Crystal  Method  Remark  Result
amorphous Fe68B16Ni12Mo2Si2  DFT-r2SCAN  a learned potential made the glass  harmonic heat capacity (500 K) 0.480 J/(g K); harmonic heat capacity (600 K) 0.488 J/(g K)
ZnSnGaInOx glass (Zn:Sn:Ga:In = 36:30:29:5)  r2SCAN+rVV10  a learned potential made the glass  harmonic heat capacity (500 K) 0.510 J/(g K); harmonic heat capacity (600 K) 0.526 J/(g K)
C:H glass (6 at.% H, 3.468 g/cc)  r2SCAN+rVV10  a learned potential made the glass; the glass is under strong stress  harmonic heat capacity (500 K) 1.15 J/(g K); harmonic heat capacity (600 K) 1.36 J/(g K)
non-crystalline La–Ni–P (50 at.% La, 44 at.% Ni and 6 at.% P)  DFT-r2SCAN  a learned potential made the glass  harmonic heat capacity (100 K) 0.209 J/(g K); harmonic heat capacity (150 K) 0.232 J/(g K); harmonic heat capacity (200 K) 0.242 J/(g K); harmonic heat capacity (250 K) 0.247 J/(g K); harmonic heat capacity (300 K) 0.250 J/(g K); harmonic heat capacity (400 K) 0.253 J/(g K)
amorphous Co80B20  DFT-r2SCAN  a learned potential made the glass  harmonic heat capacity (100 K) 0.224 J/(g K); harmonic heat capacity (150 K) 0.319 J/(g K); harmonic heat capacity (200 K) 0.376 J/(g K); harmonic heat capacity (250 K) 0.412 J/(g K); harmonic heat capacity (300 K) 0.436 J/(g K); harmonic heat capacity (400 K) 0.463 J/(g K)
non-crystalline W–Ta–Ir (54 at.% W, 38 at.% Ta and 8 at.% Ir)  DFT-r2SCAN  a learned potential made the glass; some cells are partly ordered  harmonic heat capacity (500 K) 0.134 J/(g K); harmonic heat capacity (600 K) 0.135 J/(g K)
amorphous Si44Al33Ca23 oxynitride with 50% N  r2SCAN+rVV10  a learned potential made the glass  harmonic heat capacity (500 K) 0.937 J/(g K); harmonic heat capacity (600 K) 0.990 J/(g K)
Al-Si-O-N glass (cation ratio Al:Si = 58:42, N/(N+O) = 0.18)  r2SCAN+rVV10  a learned potential made the glass  harmonic heat capacity (500 K) 0.992 J/(g K); harmonic heat capacity (600 K) 1.05 J/(g K)
tantalum silicon oxide glass (Si/(Ta+Si) = 0.23)  r2SCAN+rVV10  a learned potential made the glass  harmonic heat capacity (100 K) 0.138 J/(g K); harmonic heat capacity (150 K) 0.203 J/(g K); harmonic heat capacity (200 K) 0.254 J/(g K); harmonic heat capacity (250 K) 0.293 J/(g K); harmonic heat capacity (300 K) 0.324 J/(g K); harmonic heat capacity (400 K) 0.367 J/(g K)
AlGeZrLaOx glass (Al:Ge:Zr:La = 36:30:19:15)  r2SCAN+rVV10  a learned potential made the glass  harmonic heat capacity (100 K) 0.193 J/(g K); harmonic heat capacity (150 K) 0.299 J/(g K); harmonic heat capacity (200 K) 0.383 J/(g K); harmonic heat capacity (250 K) 0.449 J/(g K); harmonic heat capacity (300 K) 0.500 J/(g K); harmonic heat capacity (400 K) 0.567 J/(g K)
titanium zirconium oxide glass (Ti₀.₆₂Zr₀.₃₈O₂)  r2SCAN+rVV10  a learned potential made the glass  harmonic heat capacity (100 K) 0.206 J/(g K); harmonic heat capacity (150 K) 0.336 J/(g K); harmonic heat capacity (200 K) 0.439 J/(g K); harmonic heat capacity (250 K) 0.516 J/(g K); harmonic heat capacity (300 K) 0.572 J/(g K); harmonic heat capacity (400 K) 0.645 J/(g K)
silicon phosphorus oxide glass (P/(Si+P) = 0.24)  r2SCAN+rVV10  a learned potential made the glass  harmonic heat capacity (500 K) 0.963 J/(g K); harmonic heat capacity (600 K) 1.03 J/(g K)
HfZrYOx glass (Hf:Zr:Y = 50:29:21)  r2SCAN+rVV10  a learned potential made the glass  harmonic heat capacity (500 K) 0.395 J/(g K); harmonic heat capacity (600 K) 0.407 J/(g K)
non-crystalline W–Ta–B (58 at.% W, 5 at.% Ta and 37 at.% B)  DFT-r2SCAN  a learned potential made the glass  harmonic heat capacity (100 K) 0.0981 J/(g K); harmonic heat capacity (150 K) 0.126 J/(g K); harmonic heat capacity (200 K) 0.146 J/(g K); harmonic heat capacity (250 K) 0.160 J/(g K); harmonic heat capacity (300 K) 0.170 J/(g K); harmonic heat capacity (400 K) 0.184 J/(g K)
amorphous Sb22Te40Se38  r2SCAN+rVV10  a learned potential made the glass  harmonic heat capacity (100 K) 0.187 J/(g K); harmonic heat capacity (150 K) 0.209 J/(g K); harmonic heat capacity (200 K) 0.218 J/(g K); harmonic heat capacity (250 K) 0.223 J/(g K); harmonic heat capacity (300 K) 0.225 J/(g K); harmonic heat capacity (400 K) 0.228 J/(g K)
yttrium silicon oxide glass (Si/(Y+Si) = 0.17)  r2SCAN+rVV10  a learned potential made the glass  harmonic heat capacity (100 K) 0.201 J/(g K); harmonic heat capacity (150 K) 0.305 J/(g K); harmonic heat capacity (200 K) 0.381 J/(g K); harmonic heat capacity (250 K) 0.435 J/(g K); harmonic heat capacity (300 K) 0.474 J/(g K); harmonic heat capacity (400 K) 0.525 J/(g K)
amorphous Ta68Al25Zr7 oxide  r2SCAN+rVV10  a learned potential made the glass  harmonic heat capacity (100 K) 0.137 J/(g K); harmonic heat capacity (150 K) 0.206 J/(g K); harmonic heat capacity (200 K) 0.261 J/(g K); harmonic heat capacity (250 K) 0.303 J/(g K); harmonic heat capacity (300 K) 0.336 J/(g K); harmonic heat capacity (400 K) 0.379 J/(g K)
lanthanum aluminum oxide glass (La₀.₅₆Al₀.₄₄O₁.₅)  r2SCAN+rVV10  a learned potential made the glass  harmonic heat capacity (100 K) 0.187 J/(g K); harmonic heat capacity (150 K) 0.271 J/(g K); harmonic heat capacity (200 K) 0.335 J/(g K); harmonic heat capacity (250 K) 0.382 J/(g K); harmonic heat capacity (300 K) 0.417 J/(g K); harmonic heat capacity (400 K) 0.463 J/(g K)
amorphous Ga62Zn38 oxide  r2SCAN+rVV10  a learned potential made the glass  harmonic heat capacity (100 K) 0.220 J/(g K); harmonic heat capacity (150 K) 0.318 J/(g K); harmonic heat capacity (200 K) 0.393 J/(g K); harmonic heat capacity (250 K) 0.450 J/(g K); harmonic heat capacity (300 K) 0.493 J/(g K); harmonic heat capacity (400 K) 0.547 J/(g K)
amorphous Fe78B13Cr9  DFT-r2SCAN  a learned potential made the glass  harmonic heat capacity (100 K) 0.243 J/(g K); harmonic heat capacity (150 K) 0.337 J/(g K); harmonic heat capacity (200 K) 0.390 J/(g K); harmonic heat capacity (250 K) 0.422 J/(g K); harmonic heat capacity (300 K) 0.442 J/(g K); harmonic heat capacity (400 K) 0.465 J/(g K)
Si₀.₁₄₃C₀.₈₅₇:H glass (37 at.% H, 2.378 g/cc)  r2SCAN+rVV10  a learned potential made the glass; the glass is under strong stress  harmonic heat capacity (100 K) 0.171 J/(g K); harmonic heat capacity (150 K) 0.337 J/(g K); harmonic heat capacity (200 K) 0.511 J/(g K); harmonic heat capacity (250 K) 0.686 J/(g K); harmonic heat capacity (300 K) 0.857 J/(g K); harmonic heat capacity (400 K) 1.17 J/(g K)
amorphous Zr50Pt35P15  DFT-r2SCAN  a learned potential made the glass  harmonic heat capacity (500 K) 0.207 J/(g K); harmonic heat capacity (600 K) 0.208 J/(g K)
Ga–Si–Te glass (8 at.% Ga, 29 at.% Si and 63 at.% Te)  r2SCAN+rVV10  a learned potential made the glass  harmonic heat capacity (100 K) 0.175 J/(g K); harmonic heat capacity (150 K) 0.208 J/(g K); harmonic heat capacity (200 K) 0.227 J/(g K); harmonic heat capacity (250 K) 0.238 J/(g K); harmonic heat capacity (300 K) 0.245 J/(g K); harmonic heat capacity (400 K) 0.253 J/(g K)
non-crystalline Co–Ti–B (61 at.% Co, 19 at.% Ti and 20 at.% B)  DFT-r2SCAN  a learned potential made the glass  harmonic heat capacity (100 K) 0.232 J/(g K); harmonic heat capacity (150 K) 0.331 J/(g K); harmonic heat capacity (200 K) 0.391 J/(g K); harmonic heat capacity (250 K) 0.429 J/(g K); harmonic heat capacity (300 K) 0.454 J/(g K); harmonic heat capacity (400 K) 0.483 J/(g K)